Simulation summary

Task: estimate the DFT-PBEsol result for a two-dimensional structure of gallium(II) sulfide (GaS) (+6% in-plane uniaxial strain perpendicular to the shortest lattice vector).
Answer: electron affinity χ 4.08 eV